[HSE06 on r2SCAN geometries] InGaZnO4 in the amorphous phase, O atom (bonded to 2 Ga and 1 Zn at 1.83 to 2.00 Å), non-defective cell, melt-quench realization 3 (remark: such values missed their lab check; a learned potential made the glass): quadrupole coupling C_Q of ¹⁷O = 6.39 MHz
[r²SCAN] a-In–Ga–Zn–O with cation ratio In:Ga:Zn = 2:3:1, O atom (bonded to 2 In and 1 Ga; 2.55 Å from the defect) at an O vacancy holding one H (charge -1; as H on metal; the missing O was bonded to 1 In and 2 Ga; nearest metals Ga at 2.0 Å, In at 2.1 Å, Ga at 2.2 Å, Ga at 2.6 Å and Ga at 3.4 Å) (remark: such values missed their lab check; a learned potential made the glass; it may ionize in a larger cell; metals trap two of the electrons, and in HSE06 such forms are almost never as stable as charge +1): quadrupole coupling C_Q of ¹⁷O = 5.00 MHz, field-gradient asymmetry η = 0.41